Calculated properties

crystal & symmetry & system & theory & remark & result \\
\hline
Ca2CuO3 & Immm & +1% biaxial strain in the (100) plane & DFT-PBEsol & - & lowest optical-branch frequency at the BZ center (negative for an imaginary mode) 159.3 1/cm \\
Co2HfSi2 (cobalt hafnium silicide) & #139 & +3% biaxial strain in the (100) plane, other dimensions held & DFT-PBEsol & - & EPC constant λ 0.245; mean free path le of conduction electrons at 300 K 8.442 nm \\
intermetallic Zn2In3 & #164 & - & DFT-PBEsol & - & bulk elastic modulus 47 GPa \\
BaPdAs2 (barium palladium arsenide) & #63 & - & DFT (r2SCAN) & - & volume per atom 23.6 Å^3/atom \\
VPt2S5Se & #156 & - & rVV10 & without LO-TO splitting & highest-frequency Γ mode without LO–TO splitting 326 1/cm \\
Sc2ZnSnO6 (scandium zinc tin oxide) & #146 & +1% uniaxial strain along [0001] & DFT (r2SCAN) & - & unit-cell parameter a 5.292 Å; c-axis lattice parameter 14.41 Å; D_calc 5.272 g/cm^3; nearest-neighbor distance averaged over all atoms 2.035 Å; shortest Sn nearest-neighbour distance 2.030 Å; d_max from Sn to its first coordination shell 2.137 Å \\
TiNiCuAl & F-43m & +1% biaxial strain in the (001) plane, other dimensions held & DFT-PBEsol & - & lowest optical-branch frequency at the BZ center (negative for an imaginary mode) 124.4 1/cm \\
Ba3SrGe2S8 & #6 & - & PET-OMat-S (machine-learned potential) & without LO-TO splitting & highest-frequency Γ mode without LO–TO splitting 389 1/cm \\
Lu3InGaN5 (lutetium indium gallium nitride) & #44 & - & hybrid DFT (HSE06) & - & computed bandgap energy 2.35 eV \\
CuGaSn2O6 (copper gallium tin oxide) & #146 & - & DFT (r2SCAN) & without LO-TO splitting & highest-frequency Γ mode without LO–TO splitting 645 1/cm \\
RbKCl2 (rubidium potassium chloride) & #225 & - & DFT-PBEsol & without LO-TO splitting & highest-frequency Γ mode without LO–TO splitting 132 1/cm \\
intermetallic Fe7Ni & #229 & - & SevenNet-0 (machine-learned potential) & without LO-TO splitting & highest-frequency Γ mode without LO–TO splitting 317 1/cm \\